Computed values

| formula | symmetry | theory | ε′(633 nm) | Im(ε) at 633 nm |
|---|---|---|---|---|
| RuPdIn2 | P4/mmm | r2SCAN meta-GGA | 0.06 | 13 |
| Sc5S7 | C2/m | r2SCAN meta-GGA | 6.8 | 0.76 |
| La2CoGaBi | P4/mmm | r2SCAN+rVV10 | 5.5 | 20 |
| WRh2 | Pnma | r2SCAN meta-GGA | 9.6 | 40 |
| MgRh3Ga2 | P4/mmm | r2SCAN meta-GGA | 1.1 | 18 |
| NiRuP | F-43m | r2SCAN meta-GGA | -4.9 | 16 |
| ScMg2Ir2 | Cmmm | r2SCAN meta-GGA | -6.9 | 20 |
| Ca3Rh4Ge4 | I-43m | r2SCAN meta-GGA | 2.5 | 13 |
| Zr6AuZn5 | Immm | r2SCAN meta-GGA | 3.9 | 23 |
| Hf8In2C3N3 | P-3m1 | r2SCAN meta-GGA | 0.59 | 23 |
| La2ScNi3Ge4 | P-4m2 | r2SCAN meta-GGA | 2.1 | 14 |
| MgPd4Sn5 | C2/m | r2SCAN meta-GGA | -9.6 | 23 |
| PdPtAl2 | P21 | r2SCAN meta-GGA | -1.8 | 18 |
| TaMn2Ga5 | I4/mmm | r2SCAN meta-GGA | 1.5 | 28 |
| LiSrPdP2 | I-4m2 | r2SCAN meta-GGA | 6.1 | 8.5 |
| Ho5Ge3C | P63/mcm | r2SCAN meta-GGA | 6.8 | 13 |